DFT results

1. orthorhombic Sn<sub>2</sub>PbSiO<sub>8</sub> in Cmmm: r²SCAN+rVV10 formation energy -1.9 eV atom⁻¹
2. orthorhombic AgCuAu<sub>2</sub> in Pmm2: PBEsol formation energy 0.0 eV atom⁻¹
3. rhombohedral CdPbF<sub>6</sub> in R-3: vdW-DF-cx (remark: doubtful: it includes the strain energy of another functional's geometry) formation energy -2.0 eV atom⁻¹
4. rhombohedral Sr<sub>2</sub>AuP in R3m: LDA (remark: doubtful: it includes the strain energy of another functional's geometry) formation energy -0.8 eV atom⁻¹
5. rhombohedral IrNiSi<sub>4</sub> in R-3m: LDA formation energy -0.5 eV atom⁻¹
6. monoclinic Tl<sub>3</sub>TeBr in C2/m: LDA (remark: doubtful: it includes the strain energy of another functional's geometry) formation energy -0.4 eV atom⁻¹
7. PtNi3Ge2 in P4mm: PBEsol formation energy -0.4 eV atom⁻¹
8. orthorhombic ordered BeSe<sub>0.5</sub>S<sub>0.5</sub> in Cmmm: r2SCAN formation energy -1.0 eV atom⁻¹
9. orthorhombic BaMg<sub>2</sub>Zn<sub>2</sub> in Cmmm: r²SCAN+SOC formation energy -0.1 eV atom⁻¹
10. rhombohedral ZrNb<sub>4</sub> in R-3m: HSE06 formation energy 0.1 eV atom⁻¹
11. tetragonal AlLaRu<sub>2</sub>Ge<sub>2</sub> in P4mm: r2SCAN formation energy -0.5 eV atom⁻¹
12. NH4CdCl3-type RbPbI<sub>3</sub>: r2SCAN formation energy -1.3 eV atom⁻¹